O35STa12Y4 (Cm), temperature: 300 by PET-OMAD, anharmonic (SCPH), on a structure that the potential relaxed and DFT didn't => static ω_min in the supercell (SCPH, ML potential, T = 300 K) 43 cm-1, lowest static phonon frequency among unit-cell-doubling modes at room temperature from SCPH using a machine-learning interatomic potential 43 cm-1, static frequency of the lowest Γ-point optical phonon, if polar, at room temperature from SCPH with a machine-learned potential 49 cm-1, degree of anharmonicity at room temperature with zero-point vibrations included (SCPH, ML potential) 0.23, vibrational contribution to the free energy at room temperature by SCPH with a machine-learned force field (MLFF) 37.5 meV per atom, minimum T with no imaginary phonon modes (SCPH + MLIP) 0.0 K
GeLi2S4Sr (I-42m), temperature: 300 by PET-MAD, anharmonic (SCPH), on a structure that the potential relaxed and DFT didn't => static ω_min in the supercell (SCPH, ML potential, T = 300 K) 52 cm-1, lowest static phonon frequency among unit-cell-doubling modes at room temperature from SCPH using a machine-learning interatomic potential 66 cm-1, static frequency of the lowest Γ-point optical phonon, if polar, at room temperature from SCPH with a machine-learned potential 104 cm-1, degree of anharmonicity at room temperature with zero-point vibrations included (SCPH, ML potential) 0.23, vibrational contribution to the free energy at room temperature by SCPH with a machine-learned force field (MLFF) 0.6 meV per atom, minimum T with no imaginary phonon modes (SCPH + MLIP) 0.0 K